{"formula": "gas-phase dissociative ionization e⁻ + Ru(CO)2(PMe3) → Ru(CO)2⁺ + PMe3 + 2 e⁻", "xc": "PBE0-D3(BJ)//ωB97X-D3(BJ)", "remark": "not checked against measurements", "thermochemical threshold energy at 0 K [eV]": 9.42}
{"formula": "dissociative attachment process e + TiF3(OH) → F + TiF2(OH)⁻ in the gas phase", "xc": "r2SCAN-D4//ωB97X-D3(BJ)", "remark": "not checked against measurements", "thermochemical threshold energy at 0 K [eV]": 5.45}